At the PBEsol+DMFT level, Ag2PdF3Br (space group Amm2) shows a largest long-lived d-shell local moment in the paramagnetic state of 0.043 μ_B and a largest unscreened (instantaneous) d-shell local moment of 0.806 μ_B.